Calculated properties

We ran r2SCAN+rVV10 on HBr on C-type (bixbyite) In₂O₃(111) after fluorination to 3.4 bridging F per square nanometre (coverage 0.56 per nm², intact) (remark: at best metastable, as a reacted form is lower in r2SCAN+rVV10) and found that its shortest bond from adsorbate Br to surface In is 2.97 Å and its largest change in Br-H bond length on adsorption is 0.009 Å.